DFT results

Crystal & Symmetry & System & Functional & Calculated bandgap energy [eV] \\
\hline
YNi$_{2}$Zn & Pmma & (001)-oriented surface, 13.0 Å thick layer & hybrid DFT (HSE06) & 0.00 \\
MgCdSe$_{2}$ & Cm & - & hybrid DFT (HSE06) & 2.45 \\